r2SCAN+rVV10 run on α-cristobalite SiO2(101) with a single-silanol density of 4.9 nm⁻², band of the Hf-Cl stretch of Cl bonded to Hf (2 modes per cell) at the reacting site after the step O-HfCl3* + H2S → O-HfCl2(SH)* + HCl (earlier: HfCl4 binds at O-H and loses Cl as HCl), cell area 1.6 nm² (remark: the product may have lower forms) finished: mean internuclear distance r of the bonds taking part in the stretch = 2.344 Å, longitudinal interatomic force constant (Cartesian IFC) of the bond = 13.0 eV/Å²
GGA-PBEsol run on clean Si(001)-(2×1) surface, band of the symmetric Si-H stretch of SiH2 bonded to C and Ge (one mode per cell) at the reacting site after the step SiH3CH3(g) → SiH2CH3* + H* (at neighbouring atoms of two dimers in one row (bare Ge and bare Ge)), cell area 2.4 nm² (remark: the product may have lower forms) finished: mean internuclear distance r of the bonds taking part in the stretch = 1.499 Å